| Compound | Symmetry | System | Theory | K_0 [GPa] |
|---|---|---|---|---|
| BaSrTe2 | P4/mmm | - | PET-OMAD-S (machine-learned potential) | 32 |
| V6MnCo | Cmmm, orthorhombic | chemically ordered, Cmmm | MACE-MPA-0 (machine-learned potential) | 205 |
| InGa5P2Sb4 | P3m1, trigonal | - | MACE-MPA-0 (machine-learned potential) | 53 |
| Ag2Al2SeS3 | C2, monoclinic | - | DFT (r2SCAN) | 67 |
| LaInHgS3 | Cmcm, orthorhombic | - | PET-OMat-S (machine-learned potential) | 13 |
| TiMo15 | Pm-3m, cubic | - | EAM (force field) | 249 |
| Pt5Al | Cmmm | - | DFT-PBEsol | 263 |
| HfPo | P63/mmc, hexagonal | - | PET-MAD-S 1.6 (machine-learned potential) | 86 |